When the reaction Ga-N-H* + BCl3 → Ga-N-BCl2* + HCl (next cycle's ligand exchange; following N-H* + GaMe3 → N-GaMe2* + CH4 and then N-GaMe2* + NH3 → N-GaMe(NH2)* + CH4 and then N-GaMe(NH2)* + NH3 → N-Ga(NH2)2* + CH4; the grafted Ga is bonded to one N and one NH2 of the surface) on NH2/NH-terminated β-Si3N4(0001) (6.0 and 6.0 nm⁻², respectively) (cell area 1.50 nm²) is calculated with transition-state theory on r2SCAN+rVV10 (remark: this method missed its lab check on barriers; the products lie above the transition state), the log10(k/s⁻¹) from the adsorbed state at 100 °C is 1.4, the log10(k/s⁻¹) from the adsorbed state at 200 °C is 3.9, the log10(k/s⁻¹) from the adsorbed state at 300 °C is 5.6 and the log10(k/s⁻¹) from the adsorbed state at 400 °C is 6.7. We ran transition-state theory on r2SCAN+rVV10 on the reaction O-GaMe2* + Me2NNH2 → O-GaMe(NHNMe2)* + CH4 (co-reactant's ligand exchange; following O-H* + GaMe3 → O-GaMe2* + CH4; the grafted Ga is bonded to one O and one OH of the surface) on α-cristobalite SiO2(101) at a hydroxyl coverage of 4.9 nm⁻² (one OH per silanol Si) (cell area 1.63 nm²) (remark: this method missed its lab check on barriers) and found that its log10(k/s⁻¹) from the adsorbed state at 100 °C is -2.9, its log10(k/s⁻¹) from the adsorbed state at 200 °C is 0.2, its log10(k/s⁻¹) from the adsorbed state at 300 °C is 2.2 and its log10(k/s⁻¹) from the adsorbed state at 400 °C is 3.6.